Computed values

tetragonal PbSb in I-4m2, no. 119; rSCAN (remark: doubtful); mean density of states in a window of roughly ±0.2 eV centred on E<sub>F</sub>: 0.426 states/eV per atom; mean carrier speed at the Fermi energy: 10.36 10⁵ m/s
TaMoSeTe<sub>3</sub>, sheet; PBEsol; mean density of states in a window of roughly ±0.2 eV centred on E<sub>F</sub>: 0.813 states/eV per atom
orthorhombic ordered Zr<sub>0.5</sub>Ti<sub>0.5</sub>Si in Cmmm, no. 65; LDA (remark: doubtful); mean density of states in a window of roughly ±0.2 eV centred on E<sub>F</sub>: 0.521 states/eV per atom
BaTl2 in P63/mmc, +1% biaxial strain in the (0001) plane; LDA (remark: doubtful); mean density of states in a window of roughly ±0.2 eV centred on E<sub>F</sub>: 0.159 states/eV per atom
monoclinic FeMoPBi in Pm, no. 6; vdW-DF-C09; mean density of states in a window of roughly ±0.2 eV centred on E<sub>F</sub>: 0.888 states/eV per atom; spin polarization near the Fermi level: -8.46 %; largest local spin magnetic moment μ<sub>spin</sub>: 1.060 μB
monoclinic MnCoSb<sub>2</sub>As<sub>2</sub> in Pm, no. 6, P = 4 GPa; LDA; mean density of states in a window of roughly ±0.2 eV centred on E<sub>F</sub>: 0.643 states/eV per atom; spin polarization near the Fermi level: -47.70 %; largest local spin magnetic moment μ<sub>spin</sub>: 0.734 μB
ReTe2 in P63/mmc; rev-vdW-DF2; mean density of states in a window of roughly ±0.2 eV centred on E<sub>F</sub>: 0.893 states/eV per atom; total energy with respect to the R3m structure: 0.19 meV atom⁻¹
monoclinic NbWGe<sub>2</sub>Si<sub>2</sub> in Cm, no. 8, under biaxial strain of +2% in the (001) plane; r2SCAN; mean density of states in a window of roughly ±0.2 eV centred on E<sub>F</sub>: 0.248 states/eV per atom
CeRuPO in P4/nmm, at 20 GPa; PBE (remark: doubtful: the average over energy may be far from the value at the Fermi level itself, and can even change the other way); mean density of states in a window of roughly ±0.2 eV centred on E<sub>F</sub>: 0.604 states/eV per atom
orthorhombic Sn<sub>2</sub>PbSi in Pmm2, no. 25, under biaxial strain of +1.5% in the (001) plane, other dimensions fixed; LAK (remark: doubtful); mean density of states in a window of roughly ±0.2 eV centred on E<sub>F</sub>: 0.094 states/eV per atom
hexagonal HfVN<sub>2</sub> in P-6m2, no. 187, constrained to the HfTiN<sub>2</sub> lattice; r2SCAN; mean density of states in a window of roughly ±0.2 eV centred on E<sub>F</sub>: 0.618 states/eV per atom; mean carrier speed at the Fermi energy: 2.981 10⁵ m/s
211 MAX phase vanadium aluminum carbide, uniaxial strain ∥ [11-20]: +1.2%; LAK; mean density of states in a window of roughly ±0.2 eV centred on E<sub>F</sub>: 0.533 states/eV per atom
monoclinic ordered Hf<sub>0.5</sub>Zr<sub>0.5</sub>SeTe in P2/m, no. 10, under uniaxial strain of +2.4% in the [001] direction, other dimensions fixed; LDA; mean density of states in a window of roughly ±0.2 eV centred on E<sub>F</sub>: 0.145 states/eV per atom
orthorhombic PbH<sub>4</sub> in Cmcm, no. 63, constrained to the SnH<sub>4</sub> lattice; LDA; mean density of states in a window of roughly ±0.2 eV centred on E<sub>F</sub>: 0.129 states/eV per atom
trigonal WSiC<sub>2</sub> in P3m1, no. 156, uniaxial strain ∥ [11-20]: +0.5%; PBEsol; mean density of states in a window of roughly ±0.2 eV centred on E<sub>F</sub>: 0.342 states/eV per atom
Te in C2/m; PBE+D2; mean density of states in a window of roughly ±0.2 eV centred on E<sub>F</sub>: 0.493 states/eV per atom; total energy with respect to the P3121 structure: 26.23 meV atom⁻¹